First-principles data

mBEEF predicts that ordered AgIn₀.₅Ga₀.₅O₂ (P2/m) (superlattice with 1/1 periodicity) has an electron band mass of 0.32 m₀.
optB88-vdW predicts that Ir2In3 (P-3m1) has a ΔH_f of -0.03 eV per atom.